Simulation summary

Cu2MgSiSe2S2 [Pmn21], temperature: 600, bands: hse06, carriers: electrons, doping: 19 by AMSET without the carriers' screening of phonons (r2SCAN's bands fitted to HSE06's, with spin-orbit coupling) -> Seebeck coefficient with 10¹⁹ electrons per cm³ at 600 K by AMSET -207 μV/K, peak power factor with electrons at 600 K by AMSET 5.1 μW/(cm K²), peak power factor with electrons at 600 K by AMSET along the best axis 5.9 μW/(cm K²), ratio of the best axis's peak power factor with electrons at 600 K by AMSET to the worst axis's at that doping 1.4, peak figure of merit with electrons at 600 K for an assumed lattice 0.26
Cu2BeSnTe4 [I-4] by AMSET without the carriers' screening of phonons (r2SCAN's bands fitted to HSE06's, with spin-orbit coupling) -> Seebeck coefficient with 10¹⁹ electrons per cm³ at 600 K by AMSET -323 μV/K, rate at which polar phonons scatter electrons in the pure crystal at 600 K 20.5 per ps, share of polar phonons in the pure crystal's scattering of electrons at 600 K 81 %, conductivity with 10¹⁹ electrons per cm³ at 600 K by AMSET 213 S/cm
Ca3SnSe4 [R-3m], temperature: 600, bands: hse06, carriers: electrons, doping: 19 by AMSET without the carriers' screening of phonons (r2SCAN's bands fitted to HSE06's, with spin-orbit coupling) -> Seebeck coefficient with 10¹⁹ electrons per cm³ at 600 K by AMSET -258 μV/K, peak power factor with electrons at 600 K by AMSET 1.9 μW/(cm K²), peak power factor with electrons at 600 K by AMSET along the best axis 2.8 μW/(cm K²), ratio of the best axis's peak power factor with electrons at 600 K by AMSET to the worst axis's at that doping 36.3, peak figure of merit with electrons at 600 K for an assumed lattice 0.10
AgZn2InTe4 [I-42m] by AMSET without the carriers' screening of phonons (r2SCAN's bands fitted to HSE06's, with spin-orbit coupling) -> Seebeck coefficient with 10¹⁹ electrons per cm³ at 600 K by AMSET -131 μV/K, rate at which polar phonons scatter electrons in the pure crystal at 600 K 40.5 per ps, share of polar phonons in the pure crystal's scattering of electrons at 600 K 94 %
Cu2ZnSiTeSe3 [P1], temperature: 600, bands: hse06, carriers: electrons, doping: 19 by AMSET without the carriers' screening of phonons (r2SCAN's bands fitted to HSE06's, with spin-orbit coupling) -> Seebeck coefficient with 10¹⁹ electrons per cm³ at 600 K by AMSET -216 μV/K, peak power factor with electrons at 600 K by AMSET 11.7 μW/(cm K²), peak power factor with electrons at 600 K by AMSET along the best axis 17.5 μW/(cm K²), ratio of the best axis's peak power factor with electrons at 600 K by AMSET to the worst axis's at that doping 2.5, peak figure of merit with electrons at 600 K for an assumed lattice 0.48
Cu2HgSiTe3S [Cm] by AMSET without the carriers' screening of phonons (r2SCAN's bands fitted to HSE06's, with spin-orbit coupling) -> Seebeck coefficient with 10¹⁹ electrons per cm³ at 600 K by AMSET -240 μV/K, rate at which polar phonons scatter electrons in the pure crystal at 600 K 58.5 per ps, share of polar phonons in the pure crystal's scattering of electrons at 600 K 90 %, conductivity with 10¹⁹ electrons per cm³ at 600 K by AMSET 165 S/cm
Rb2Te3 [Pnma] by AMSET without the carriers' screening of phonons (r2SCAN's bands fitted to HSE06's, with spin-orbit coupling) -> Seebeck coefficient with 10¹⁹ electrons per cm³ at 600 K by AMSET -441 μV/K, rate at which polar phonons scatter electrons in the pure crystal at 600 K 311.8 per ps
Ag2ZnGeS4 [Pc], temperature: 600, bands: hse06, carriers: electrons, doping: 19 by AMSET without the carriers' screening of phonons (r2SCAN's bands fitted to HSE06's, with spin-orbit coupling) -> Seebeck coefficient with 10¹⁹ electrons per cm³ at 600 K by AMSET -198 μV/K, peak power factor with electrons at 600 K by AMSET 4.3 μW/(cm K²), peak power factor with electrons at 600 K by AMSET along the best axis 4.6 μW/(cm K²), ratio of the best axis's peak power factor with electrons at 600 K by AMSET to the worst axis's at that doping 1.1, peak figure of merit with electrons at 600 K for an assumed lattice 0.22